With ωB97M-V//ωB97X-D3(BJ), we obtain for the gas-phase dissociative electron attachment e⁻ + C2F3Cl → CFClCF⁻ + F (parent molecule: chlorotrifluoroethylene) (remark: not checked against measurements) a thermochemical threshold energy at 0 K of 2.92 eV.